Simulation summary

## C4H8N12O6 in P21/c
r2SCAN+rVV10 results
number of electrons in occupied 2p states per N atom: 3.0
normalized first moment of the occupied N 2p projected density of states about the VBM: -5.73 eV